Computed values

Formula & Space group & Functional & Result \\
\hline
C13H8BrN3O & P-1 & r2SCAN+rVV10 & electron density of states mass 5.7 m_e; effective density of conduction states at 300 K 3.4e+20 per cm³; distance to the next conduction band 0.09 eV; hole mass 3.4 m_e; hole density of states mass 9.3 m_e; effective density of valence states at 300 K 7.1e+20 per cm³ \\
trigonal Na$_2$ThP$_2$ & P$\bar{3}$m1 & r²SCAN & electron density of states mass 2.7 m_e; effective density of conduction states at 300 K 1.1e+20 per cm³; distance to the next conduction band 0.74 eV; hole mass 1.2 m_e; hole density of states mass 6.4 m_e; effective density of valence states at 300 K 4.1e+20 per cm³ \\
rhombohedral La$_3$GdZr$_4$O$_{14}$ & R$\bar{3}$m & r²SCAN & electron density of states mass 1.9 m_e; effective density of conduction states at 300 K 6.8e+19 per cm³; distance to the next conduction band of its spin 0.05 eV; distance to the conduction bottom of the other spin 0.04 eV; hole mass 2.1 m_e; hole density of states mass 3.8 m_e \\
cubic MgGeF$_6$ & Fm$\bar{3}$m & r²SCAN & electron density of states mass 0.60 m_e; effective density of conduction states at 300 K 1.2e+19 per cm³; distance to the next conduction band 3.93 eV; hole mass 3.6 m_e; hole density of states mass 16 m_e; effective density of valence states at 300 K 1.7e+21 per cm³ \\
orthorhombic Mg$_2$InSbN$_4$ & Pmn2$_1$ & r²SCAN & electron density of states mass 0.17 m_e; effective density of conduction states at 300 K 1.8e+18 per cm³; distance to the next conduction band 2.15 eV; hole mass 1.5 m_e; hole density of states mass 2.1 m_e; effective density of valence states at 300 K 7.7e+19 per cm³ \\
monoclinic K$_3$NaZr$_2$O$_6$ & C2/m & r²SCAN & electron density of states mass 2.4 m_e; effective density of conduction states at 300 K 9.1e+19 per cm³; distance to the next conduction band 0.35 eV; hole mass 4.0 m_e; hole density of states mass 9.5 m_e; effective density of valence states at 300 K 7.3e+20 per cm³ \\
rhombohedral TlAl(CO$_3$)$_2$ & R$\bar{3}$ & r²SCAN & electron density of states mass 3.1 m_e; effective density of conduction states at 300 K 1.4e+20 per cm³; distance to the next conduction band 1.36 eV; hole mass 2.1 m_e; hole density of states mass 6.2 m_e; effective density of valence states at 300 K 3.9e+20 per cm³ \\
triclinic C$_{14}$H$_{14}$O$_4$ & P$\bar{1}$ & r2SCAN+rVV10 & electron density of states mass 7.9 m_e; effective density of conduction states at 300 K 5.5e+20 per cm³; distance to the next conduction band 0.06 eV; hole mass 5.8 m_e; hole density of states mass 5.9 m_e; effective density of valence states at 300 K 3.6e+20 per cm³ \\
monoclinic Cu$_6$Zn$_3$Sn$_3$Se$_4$S$_8$ & Cm & r²SCAN & electron density of states mass 0.082 m_e; effective density of conduction states at 300 K 5.8e+17 per cm³; distance to the next conduction band 0.84 eV; hole mass 0.65 m_e; hole density of states mass 1.1 m_e; effective density of valence states at 300 K 2.9e+19 per cm³ \\
monoclinic CaLaGa$_3$OS$_6$ & P2$_1$ & r²SCAN & electron density of states mass 0.75 m_e; effective density of conduction states at 300 K 1.6e+19 per cm³; distance to the next conduction band 0.25 eV; hole mass 2.0 m_e; hole density of states mass 4.2 m_e; effective density of valence states at 300 K 2.2e+20 per cm³ \\
monoclinic CrTcF$_6$ & C2/m & r2SCAN+U & electron density of states mass 1.9 m_e; effective density of conduction states at 300 K 6.8e+19 per cm³; distance to the next conduction band of its spin 0.57 eV; distance to the conduction bottom of the other spin 0.97 eV; hole mass 2.6 m_e; hole density of states mass 5.4 m_e \\
Na3As-type Rb$_3$Sb & - & r2SCAN+rVV10 & electron density of states mass 0.16 m_e; effective density of conduction states at 300 K 1.7e+18 per cm³; distance to the next conduction band 2.04 eV; hole mass 2.6 m_e; hole density of states mass 6.3 m_e; effective density of valence states at 300 K 4e+20 per cm³ \\
rhombohedral GaCrTi$_3$Se$_8$ & R3m & r²SCAN & electron density of states mass 0.97 m_e; effective density of conduction states at 300 K 2.4e+19 per cm³; distance to the next conduction band of its spin 0.18 eV; hole mass 6.9 m_e; hole density of states mass 8.1 m_e; effective density of valence states at 300 K 5.8e+20 per cm³ \\
orthorhombic CsAuP & Cmce & r2SCAN+rVV10 & electron density of states mass 1.4 m_e; effective density of conduction states at 300 K 4.3e+19 per cm³; distance to the next conduction band 0.20 eV; hole mass 0.78 m_e; hole density of states mass 4.1 m_e; effective density of valence states at 300 K 2.1e+20 per cm³ \\
monoclinic Rb$_2$AuAsS$_4$ & P2$_1$/m & r2SCAN+rVV10 & electron density of states mass 0.57 m_e; effective density of conduction states at 300 K 1.1e+19 per cm³; distance to the next conduction band 0.85 eV; hole mass 1.2 m_e; hole density of states mass 2.1 m_e; effective density of valence states at 300 K 7.9e+19 per cm³ \\
monoclinic La$_2$AgF$_8$ & C2/m & r²SCAN & electron density of states mass 14 m_e; effective density of conduction states at 300 K 1.4e+21 per cm³; distance to the next conduction band of its spin 4.14 eV; hole mass 13 m_e; hole density of states mass 12 m_e; effective density of valence states at 300 K 1e+21 per cm³ \\